DFT results

Compound & Symmetry & System & Theory & Remark & Result \\
\hline
Pd3Cu13 & Amm2 & neutral Pd monovacancy (VPd) (next to 11 Cu and 1 Pd), 32-site supercell, μ_Pd at the Pd-rich limit & GGA-PBEsol & - & E_f 1.76 eV \\
Zn4S3Se & P63mc & Br substitutional on Se (BrSe), on 1 of 6 sublattice sites & LDA & doubtful: it includes the strain energy of another functional's geometry & substitutional energy 1.38 eV \\
CsVSSe2 & P-1 & (010) surface, 6.6 Å film & GGA-PBEsol & - & surface energy per unit area 0.22 J m⁻² \\
BaPtZn & P63/mmc & - & LDA & - & density of states within about 0.4 eV of the Fermi energy 0.439 states/eV per atom \\
BaPt4Si4 & - & (100) slab, ca. 13 Å thick, in the ordered crystal's own setting, outermost Pt sites occupied by Pd & HISS+SOC & - & density of states within about 0.2 eV of the Fermi energy 0.194 states/eV per atom \\
B8 AlAs & - & Ta substitutional on Al (TaAl), on 1 of 18 sublattice sites & HSE06 & - & substitutional energy 0.28 eV \\
Pt7Sn3(100) surface & C2/m & 15.2 Å slab & rMS-RPBEl & - & density of states within about 0.2 eV of the Fermi energy 0.323 states/eV per atom \\
TaH2(111) surface & Fm-3m & 10.4 Å slab & TM & - & vacuum work function 4.09 eV \\
Au3Sn2Bi2 & C2/m & As substituting for Bi, 12.5% As & HISS & - & density of states within about 0.4 eV of the Fermi energy 0.318 states/eV per atom \\
Nb2Cu3Al & P63/mmc & neutral Cu-on-Al antisite, 36-atom cell, from the pure elements & GGA-PBEsol & - & E_f 1.17 eV \\
CuAlF6(11-20) surface & R-3 & 4.8 Å slab & r²SCAN & - & ionization potential 10.42 eV \\
Ni2C & I4/mcm & - & HSE06 & doubtful & density of states within about 0.4 eV of the Fermi energy 0.191 states/eV per atom \\